First-principles data

r²SCAN gives Al4PtNi in #10 a DOS near E_F (about ±0.4 eV) of 0.319 states/eV per atom.
r2SCAN-L predicts that YScAg3 in Cmcm has a DOS near E_F (about ±0.4 eV) of 0.694 states/eV per atom.
GGA-PBEsol predicts that CrN in #186 (in the unit cell of MoN) (remark: doubtful) has a DOS near E_F (about ±0.4 eV) of 0.638 states/eV per atom, a spin polarization P close to the Fermi level of 32.42 % and a largest single-site spin moment (m_max) of 1.518 μ_B. Experiment gives unstrained CrN (phase not stated) an ordered moment of 2.4 μB (for Cr, 77 K).
GGA-PBEsol predicts that fluorite-type CoSi2 (remark: doubtful) has a DOS near E_F (about ±0.4 eV) of 0.324 states/eV per atom.